First-principles data

1. O on Zr(0001) exposed to 100 L O₂ at 250 K: the mean of r2SCAN and BEEF-vdW (remark: a bulk oxide is more stable) adsorption energy of the last-adsorbed oxygen atoms -4.82 eV, average adsorption energy per O atom -5.61 eV
2. oxygen on Ti(0001), after 143 L of O2 at 400 K: r2SCAN (VASP) adsorption energy of the last-adsorbed oxygen atoms -4.74 eV, average adsorption energy per O atom -5.85 eV
3. O on Co(0001) exposed to 1.4 L O₂ at 350 K: BEEF-vdW (VASP) adsorption energy of the last-adsorbed oxygen atoms -2.44 eV, average adsorption energy per O atom -2.42 eV
4. oxygen adsorbed on +2%-strained Ru(0001) after dosing 14 L O₂ at 400 K: BEEF-vdW (VASP) adsorption energy of the last-adsorbed oxygen atoms -1.86 eV, average adsorption energy per O atom -2.32 eV
5. oxygen left on a one-atom-thick platinum overlayer on the (0001) face of ruthenium by an exposure of 3 L to O₂ at 400 K: the mean of r2SCAN and BEEF-vdW adsorption energy of the last-adsorbed oxygen atoms -0.37 eV, average adsorption energy per O atom -0.31 eV
6. oxygen left on a one-atom-thick rhodium overlayer on the (111) face of iridium by an exposure of 4.9 L to O₂ at 450 K: BEEF-vdW (VASP, hop ceiling: 0.2) adsorption energy of the last-adsorbed oxygen atoms -1.34 eV, average adsorption energy per O atom -1.63 eV
7. O on Mo(110) exposed to 81 L O₂ at 450 K: r2SCAN (VASP) adsorption energy of the last-adsorbed oxygen atoms -3.79 eV, average adsorption energy per O atom -4.14 eV
8. oxygen on a monolayer of Ru on Re(0001), after 3 L of O2 at 350 K: the mean of r2SCAN and BEEF-vdW (remark: a saddle wasn't confirmed) adsorption energy of the last-adsorbed oxygen atoms -2.24 eV, average adsorption energy per O atom -2.68 eV